DFT results

Q: What does r²SCAN+rVV10 give for La$_{2}$Sn$_{2}$O$_{5}$ (P$\bar{4}$m2, No. 115)?
A: The formation energy is -2.59 eV per atom.

Task: estimate the r2SCAN meta-GGA result for TaRe$_{4}$C$_{5}$ (Amm2, No. 38).
Answer: formation energy -0.02 eV per atom

Task: estimate the r2SCAN meta-GGA result for BaHfSnTe₅ (No. 1).
Answer: formation energy -0.90 eV per atom

Task: estimate the HSEsol result for Cu2CdSiTe2Se2 (Fmm2).
Answer: formation energy -0.39 eV per atom